Computed values

According to r²SCAN+D4, orthorhombic SCl2 in P212121 has an atomic volume of 26.1 Å^3/atom. According to PBE, hexagonal ErTa2B6 in P6/mmm has an atomic volume of 9.9 Å^3/atom.